First-principles data

When Cs3PtH5 (P4/mbm) is calculated with r2SCAN meta-GGA, the m_e* is 0.86 m_e.
When KTlCuCl3 (Cmcm) is calculated with r²SCAN+rVV10, the m_e* is 0.51 m_e.